Simulation summary

With HSE06 (relaxed in HSE06) + transition-state theory with r2SCAN prefactors, we obtain for an O vacancy in amorphous InGaZnO4 (cooled at 270 K/ps) (mean over samples) (remark: a learned potential made the glass; not checked against measurements) a log₁₀ D_eff (cm² s⁻¹) at 100 °C, accounting for trapping in charge state 0, with the Fermi level at the conduction-band minimum of -21.8, a log₁₀ D_eff (cm² s⁻¹) at 200 °C, accounting for trapping in charge state 0, with the Fermi level at the conduction-band minimum of -17.4, a log₁₀ D_eff (cm² s⁻¹) at 300 °C, accounting for trapping in charge state 0, with the Fermi level at the conduction-band minimum of -14.5 and a log₁₀ D_eff (cm² s⁻¹) at 400 °C, accounting for trapping in charge state 0, with the Fermi level at the conduction-band minimum of -12.5.